Calculated properties

* beta-Ga2O3 [C2/m], C on O's site next to Ti on Ga's site: HSE06 (remark: the host may rearrange around C_O–Ti_Ga(+5); C_O–Ti_Ga(+5) may not be converged) net spin moment (charge +5) 0 μB
* monoclinic zirconium oxide [P21/c, no. 14], Nb–O complex (Nb_Zr–O_i): HSE06 (remark: Nb_Zr–O_i(+1) is lower with its parts further apart) net spin moment (charge +1) 0 μB
* cubic diamond (carbon), B–S complex (BC–SC): HSE06 net spin moment (charge +1) 0 μB, net spin moment (charge 0) 1 μB, net spin moment (charge -1) 0 μB
* diamond cubic Si [Fd-3m], Bi on Si's site next to In on Si's site: HSE06 net spin moment (charge 0) 0 μB
* α-Al2O3 [R-3c], C on Al's site next to a vacancy of O: HSE06 (remark: C_Al–v_O(-2) can rearrange into a lower defect; C_Al–v_O can rearrange into a lower defect) net spin moment (charge -2) 1 μB
* rutile stannic oxide, Zn atom occupying a Sn lattice site (ZnSn): HSE06 net spin moment (charge +1) 3 μB, net spin moment (charge 0) 2 μB, net spin moment (charge -1) 1 μB, net spin moment (charge -2) 0 μB
* GaN (gallium(III) nitride), O–P complex (ON–PN): HSE06 net spin moment (charge +1) 0 μB
* bixbyite indium sesquioxide [Ia-3, no. 206], C–Ge complex (CO–GeIn): HSE06 (remark: the host may rearrange around C_O–Ge_In(+5); C_O–Ge_In(+5) may not be converged) net spin moment (charge +5) 0 μB
* Ge (germanium), S–H complex (S_Ge–H_i): HSE06 net spin moment (charge +1) 0 μB
* 4H-carborundum [P63mc, no. 186], Mg–Si complex (MgSi–SiC): HSE06 net spin moment (charge +3) 1 μB, net spin moment (charge 0) 0 μB, net spin moment (charge -1) 1 μB, net spin moment (charge -2) 0 μB
* CuAu-I ordered In0.5Ga0.5As, Be–vacancy complex (BeGa–VGa), an ordered alloy: HSE06 (remark: Be_Ga–v_Ga can rearrange into a lower defect) net spin moment (charge -3) 1 μB
* HfZrO4 [Pc], La on Zr's site next to Sr on Hf's site, an ordered alloy: HSE06 (remark: the host may rearrange around La_Zr–Sr_Hf(+2); another spin is within 0.1 eV) net spin moment (charge +2) 3 μB
* ZrSiO4 (zirconium orthosilicate) [I41/amd, no. 141], Al–Al complex (AlSi–AlSi): HSE06 (remark: the host may rearrange around Al_Si–Al_Si(+1)) net spin moment (charge +1) 1 μB
* α-quartz germanium oxide, Si–H complex (Si_Ge–H_i): HSE06 (remark: the host may rearrange around Si_Ge–H_i(-1)) net spin moment (charge -1) 0 μB
* GaAs (gallium(III) arsenide), In–Mg complex (InGa–MgGa): HSE06 net spin moment (charge -1) 0 μB
* InP (indium(III) phosphide), S–vacancy complex (SP–VIn): HSE06 (remark: S_P–v_In can rearrange into a lower defect; another spin is within 0.1 eV) net spin moment (charge 0) 2 μB